First-principles data

crystal	system	theory	remark	result
Si(100)-(2×1):F with one F per dimer atom	etch step (*Ge)2(*SiF)SiF + HF(g) → (*Ge)(*SiF)SiF2 + *GeH (HF breaking the Si-Ge back bond; Ge in place of two of the site's Si neighbours), 1.18 nm² surface cell	transition-state theory on HSE06-D3(BJ)//r²SCAN+rVV10 with a ωB97M-V cluster correction	r2SCAN+rVV10 missed its lab check on barriers	common logarithm of the rate in s⁻¹ per empty site for crossing the barrier from the gas at 1 Torr and 25 °C -17.9; common logarithm of the rate in s⁻¹ per empty site for crossing the barrier from the gas at 1 Torr and 250 °C -9.0; common logarithm of the rate in s⁻¹ per empty site for crossing the barrier from the gas at 1 Torr and 600 °C -4.2; decadic logarithm of the barrier-crossing rate constant in s⁻¹ from the adsorbed state at 25 °C -13.6; decadic logarithm of the barrier-crossing rate constant in s⁻¹ from the adsorbed state at 250 °C -2.7; decadic logarithm of the barrier-crossing rate constant in s⁻¹ from the adsorbed state at 600 °C 3.1
non-crystalline SiO2 with 4.1 surface OH per nm²	reaction O-SiHMe(OEt)* + H2O → O-SiHMe(OH)* + EtOH (co-reactant's ligand exchange; following O-H* + SiHMe(OEt)2 → O-SiHMe(OEt)* + EtOH; the grafted Si is bonded to one O of the surface), 1.45 nm² surface cell	transition-state theory on rev-vdW-DF2//r²SCAN+rVV10	r2SCAN+rVV10 missed its lab check on barriers; one patch of a glass that a learned potential made	lg(r/s⁻¹) per free surface site, gas → TS, 1 Torr, 100 °C -5.3; lg(r/s⁻¹) per free surface site, gas → TS, 1 Torr, 200 °C -4.0; lg(r/s⁻¹) per free surface site, gas → TS, 1 Torr, 300 °C -3.1; lg(r/s⁻¹) per free surface site, gas → TS, 1 Torr, 400 °C -2.5; log k (base 10, s⁻¹) referenced to the adsorbed state, T = 100 °C -0.5; log k (base 10, s⁻¹) referenced to the adsorbed state, T = 200 °C 2.0